Computed values

Formula & Symmetry & Case & Method & Remark & Result \\
\hline
bare Cu(100) & - & ordered monolayer of the alkyne C6H10 (R-C≡CH → RCC* + ½ H2, R = butyl), 5.26 molecules per nm², 2 per cell & BEEF-vdW on rev-vdW-DF2 geometries & this kind of calculation missed its lab check; such changes were mostly too negative & change in work function on coating -1.82 eV \\
RuAl & Pm-3m & under a constant hydrostatic pressure of 8 GPa, in tension along [111], other stresses relaxed, stress and strain counted from the hydrostatic state & r2SCAN meta-GGA & run without spin, though a magnetic state lies lower at the highest stress; past the first instability in r2SCAN & strain enthalpy (at 30% tensile strain) 507.7 meV/atom \\